DFT results

## siderite (iron(II) carbonate)
PBEsol results
remark: doubtful: the run may have ended in a false, metastable or unconverged electronic or spin state
density of states within about 0.2 eV of the Fermi level: 0.902 states/eV per atom
spin polarisation near the Fermi level: -100 %

## trigonal Cd2PbTe3 (P3m1), lattice fixed to that of HgCd2Te3
PBEsol results
remark: without LO-TO splitting
top optical phonon: 174 cm⁻¹